Simulation summary

crystal, system, functional, remark, ⁷¹Ga C_Q [MHz], quadrupolar asymmetry parameter η_Q
amorphous InGaZnO4 generated with a cooling rate of 270 K/ps, "Ga atom (bonded to 4 O; 2.78 Å from the defect) at an O vacancy (charge +2; the missing O was bonded to 3 In and 1 Ga; nearest metals In at 2.0 Å, In at 2.2 Å, Ga at 2.8 Å, In at 2.8 Å and In at 3.5 Å)", r2SCAN, such values missed their lab check; a learned potential made the glass; the structure isn't a minimum in HSE06; includes a lasting rearrangement of the glass, 21.3, 0.81